Computed values

Tl<sub>7</sub>Fe<sub>2</sub>F<sub>11</sub> [Pm]
functional: DFT-PBEsol
mass density: 8.11 g/cm3

FeU2N2 [I4/mmm, tetragonal]
functional: DFT-r2SCAN
mass density: 12.82 g/cm3
decomposition energy ΔE<sub>d</sub> (compound minus competing phases): 83 meV atom⁻¹
cohesive energy: 6.16 eV/atom
electronic density of states at the Fermi level N(E<sub>F</sub>): 1.08 per eV per atom

Pb<sub>3</sub>IF<sub>5</sub> [Cmcm]
functional: DFT-PBE
mass density: 7.49 g/cm3
decomposition energy ΔE<sub>d</sub> (compound minus competing phases): 50 meV atom⁻¹
cohesive energy: 3.81 eV/atom

Ca(BF4)2 [P21]
functional: DFT-r2SCAN
mass density: 2.48 g/cm3
decomposition energy ΔE<sub>d</sub> (compound minus competing phases): 22 meV atom⁻¹
cohesive energy: 5.39 eV/atom

BaGeOS<sub>2</sub> [Ama2]
functional: r2SCAN+rVV10
mass density: 3.92 g/cm3
decomposition energy ΔE<sub>d</sub> (compound minus competing phases): 15 meV atom⁻¹
cohesive energy: 4.83 eV/atom
observed: BaGeOS2 (orthorhombic, P212121): density 3.848 g/cm³ (calculated from X-ray cell)

UNbO<sub>4</sub>(OH)<sub>2</sub> [Pc]
functional: r2SCAN+rVV10
mass density: 5.92 g/cm3
decomposition energy ΔE<sub>d</sub> (compound minus competing phases): 33 meV atom⁻¹
cohesive energy: 6.00 eV/atom

Cu<sub>2</sub>Al<sub>2</sub>CrSe<sub>5</sub> [C2]
functional: r2SCAN+rVV10
mass density: 4.81 g/cm3
cohesive energy: 3.95 eV/atom
electronic density of states at the Fermi level N(E<sub>F</sub>): 0.129 per eV per atom

inverse spinel NFO [Imma]
functional: DFT-PBE
mass density: 5.38 g/cm3
decomposition energy ΔE<sub>d</sub> (compound minus competing phases): 1 meV atom⁻¹
cohesive energy: 5.02 eV/atom
electronic density of states at the Fermi level N(E<sub>F</sub>): 0.08 per eV per atom
observed: NiFe2O4 (spinel, Fd-3m): density 5.38 g/cm³ (X-ray density)

Li<sub>8</sub>La<sub>2</sub>Mg<sub>9</sub> [R-3m]
functional: DFT-r2SCAN
mass density: 2.03 g/cm3
decomposition energy ΔE<sub>d</sub> (compound minus competing phases): 45 meV atom⁻¹
cohesive energy: 1.92 eV/atom
electronic density of states at the Fermi level N(E<sub>F</sub>): 0.52 per eV per atom

LaRh3Zn2 [P6/mmm]
functional: DFT-r2SCAN
mass density: 9.30 g/cm3
cohesive energy: 4.46 eV/atom
electronic density of states at the Fermi level N(E<sub>F</sub>): 0.50 per eV per atom

Ta<sub>3</sub>Nb [Fm-3m]
functional: DFT-r2SCAN
mass density: 14.62 g/cm3
decomposition energy ΔE<sub>d</sub> (compound minus competing phases): 10 meV atom⁻¹
cohesive energy: 7.57 eV/atom
electronic density of states at the Fermi level N(E<sub>F</sub>): 1.27 per eV per atom

LuScAu [Pnma]
functional: DFT-r2SCAN
mass density: 10.18 g/cm3
decomposition energy ΔE<sub>d</sub> (compound minus competing phases): -17 meV atom⁻¹
cohesive energy: 4.66 eV/atom
electronic density of states at the Fermi level N(E<sub>F</sub>): 0.47 per eV per atom

TiVF6 [R-3]
functional: r2SCAN+rVV10
mass density: 3.48 g/cm3
decomposition energy ΔE<sub>d</sub> (compound minus competing phases): -43 meV atom⁻¹
cohesive energy: 5.43 eV/atom

CoFeTi<sub>2</sub>O<sub>6</sub> [R3]
functional: DFT-PBE
mass density: 4.88 g/cm3
decomposition energy ΔE<sub>d</sub> (compound minus competing phases): 87 meV atom⁻¹
cohesive energy: 6.08 eV/atom

antiferroelectric sodium cyanide
functional: DFT-r2SCAN
mass density: 1.72 g/cm3
decomposition energy ΔE<sub>d</sub> (compound minus competing phases): 191 meV atom⁻¹
cohesive energy: 4.79 eV/atom
observed: NaCN (cubic, Fm-3m): density 1.6 g/cm³

LuNiP [Pnma]
functional: DFT-r2SCAN
mass density: 9.75 g/cm3
decomposition energy ΔE<sub>d</sub> (compound minus competing phases): 84 meV atom⁻¹
cohesive energy: 5.33 eV/atom
electronic density of states at the Fermi level N(E<sub>F</sub>): 0.08 per eV per atom